| Crystal | Space group | Case | Functional | Remark | Result |
|---|---|---|---|---|---|
| monoclinic TiMo₃S₅Se₃ | No. 8 | Sb atom occupying a Mo lattice site (SbMo) (site 3 of 3), 1 in 6 | HSE06+D3(BJ) | - | DOS near EF (about ±0.4 eV) 0.187 states/eV per atom |
| (110)-oriented Heusler HfPd₂Sn surface | - | 4.6 Å film | r2SCAN+SOC | doubtful: it includes the strain energy of another functional's geometry | specific surface energy 1.3 J/m^2 |
| (110)-oriented cubic TiPdZn₂ surface | No. 216 | 10.8 Å film | optB88-vdW | - | DOS near EF (about ±0.2 eV) 0.654 states/eV per atom |
| monoclinic Sn₂GeSi | No. 11 | - | HSE12s | - | computed smallest direct gap 0.554 eV |
| Ta2NbWRu2 | Cmmm | (100) surface, 6.7 Å film | HISS | - | vacuum work function 4.8 eV |
| (110)-oriented tetragonal Ti₄RhPd surface | No. 123 | 8.6 Å film | HSE06 | doubtful: it includes the strain energy of another functional's geometry | specific surface energy 2.2 J/m^2 |
| MgMnO2 | P21/m | neutral Mn-on-Mg antisite (site 2 of 2), 32-atom cell, from the pure elements | r²SCAN | doubtful: two programs disagree under PBEsol | E_form 2.2 eV |
| monoclinic MgBi₂O₄ | No. 12 | - | LDA | - | computed smallest direct gap 2.523 eV |